Computed values

According to r2SCAN meta-GGA, cubic AlCu2Ag (space group F-43m, #216) has a density of electronic states g(E) within roughly 0.2 eV on either side of the Fermi level of 0.251 states/eV per atom and an average Fermi velocity of 12.99 10⁵ m/s.
At the PBEsol+D3(BJ) level, GaBPSb (space group P3m1) shows a frequency of the lowest Γ-point optical mode (negative values denote imaginary frequencies) of 69.98 cm⁻¹.
According to DFT (PBE), tetragonal NiCo2Mn (space group P4mm, #99) has a volume per atom of 11 Å³/atom.
According to DFT (PBEsol), cubic ZrLu3Te4 (space group Pm-3m, #221) has a density of electronic states g(E) within roughly 0.2 eV on either side of the Fermi level of 0.779 states/eV per atom.